Calculations on CsNdS₂ [R3̄m] with r2SCAN+rVV10 yield a basal-plane hole effective mass of 0.75 m₀ and a hole effective mass along c of 3.9 m₀.

With r2SCAN meta-GGA, we obtain for AlNd₃NiS₇ [P6₃] a basal-plane hole effective mass of 2.4 m₀ and a hole effective mass along c of 4.4 m₀.

Calculations on Cl₄Cs₂I₂Ta [I4/mmm] with r2SCAN+rVV10 yield a basal-plane hole effective mass of 1.5 m₀ and a hole effective mass along c of 1.3 m₀.

Calculations on O₇PaRbV₂ [P4/mmm] with r2SCAN meta-GGA yield a basal-plane hole effective mass of 5.2 m₀.